Simulation summary

Calculations on ordered Sc0.5In0.5N (P4/mmm, tetragonal) with DFT (PBE) yield a formation energy from the elements of -0.73 eV atom⁻¹.
Calculations on Co2 F8 Rb2 Sr1 (R-3m, rhombohedral) with PBE+U yield a formation energy from the elements of -2.91 eV atom⁻¹.
With DFT (PBEsol), we obtain for Ge2SeS (Pmc21) a formation energy from the elements of -0.26 eV atom⁻¹.
With DFT (PBE), we obtain for Cd4 Mg3 S2 Se5 (R3m, rhombohedral) a formation energy from the elements of -0.90 eV atom⁻¹.
Calculations on AgSb3 (Pm-3m) with PET-MAD-S 1.6 (machine-learned potential) yield a formation energy from the elements of 0.38 eV atom⁻¹.
Calculations on KMnAl10O17 (R3m) with PBE+U yield a formation energy from the elements of -3.22 eV atom⁻¹.
With PBEsol+D3, we obtain for GaAlPAs (R3m) a formation energy from the elements of -0.41 eV atom⁻¹.
With DFT (PBEsol), we obtain for CsPtGe3 (I4mm) a formation energy from the elements of -0.20 eV atom⁻¹.
With PBEsol+D3(BJ)-ATM+SOC, we obtain for Sb1 Se4 Ta1 (Cmmm, orthorhombic) (remark: doubtful: it includes the strain energy of another functional's geometry) a formation energy from the elements of -0.24 eV atom⁻¹.
Calculations on Al1 In2 N1 Sb2 (P3m1, trigonal) with rSCAN (remark: doubtful: it includes the strain energy of another functional's geometry) yield a formation energy from the elements of -0.04 eV atom⁻¹.
Calculations on Al3 B1 Sb4 (Pmm2, orthorhombic) with DFT (PBEsol) yield a formation energy from the elements of 0.35 eV atom⁻¹.
With DFT (PBEsol), we obtain for ordered ZnS0.2Se0.8 (I-4m2, tetragonal) a formation energy from the elements of -0.69 eV atom⁻¹.
With PBE+D4, we obtain for CdZnSe2 (R3m) a formation energy from the elements of -0.59 eV atom⁻¹.
Calculations on Ge3 Ni1 Pd2 Ti3 (Amm2, orthorhombic) with DFT (r2SCAN) (remark: doubtful: it includes the strain energy of another functional's geometry) yield a formation energy from the elements of -0.69 eV atom⁻¹.
With r²SCAN+rVV10, we obtain for Hf1 O4 S4 W3 (Cmmm, orthorhombic) (remark: doubtful: it includes the strain energy of another functional's geometry) a formation energy from the elements of -1.48 eV atom⁻¹.
With WC, we obtain for Fe1 Hf2 K1 O6 (Amm2, orthorhombic) (remark: not the ground state; doubtful: it includes the strain energy of another functional's geometry) a formation energy from the elements of -2.45 eV atom⁻¹.
Calculations on Cd1 Pb1 Te2 (Cm, monoclinic) with AM05 (remark: doubtful: it includes the strain energy of another functional's geometry) yield a formation energy from the elements of -0.27 eV atom⁻¹.
With PET-MAD-S 1.6 (machine-learned potential), we obtain for Cd4SSeTe2 (Pm) a formation energy from the elements of -0.65 eV atom⁻¹.
Calculations on Ga7 N4 P3 (R3m, rhombohedral) with PET-OMAD-S (machine-learned potential) yield a formation energy from the elements of -0.30 eV atom⁻¹.
With DFT (PBE), we obtain for NiCuGe2 (Pnnm) a formation energy from the elements of -0.05 eV atom⁻¹.
With DFT (PBEsol), we obtain for Nb2 Ta1 Ti1 (Pmmm, orthorhombic) a formation energy from the elements of 0.03 eV atom⁻¹.
Calculations on Pb1 Te2 Zn1 (R3m, rhombohedral) with RPBE (remark: doubtful: it includes the strain energy of another functional's geometry) yield a formation energy from the elements of -0.36 eV atom⁻¹.
With DFT (PBE), we obtain for Co6 Ni1 Ru1 (Pm, monoclinic) (remark: doubtful: it includes the strain energy of another functional's geometry) a formation energy from the elements of 0.11 eV atom⁻¹.
With DFT (LDA), we obtain for Ge1 Hg2 Se4 (I-4, tetragonal) a formation energy from the elements of -0.25 eV atom⁻¹.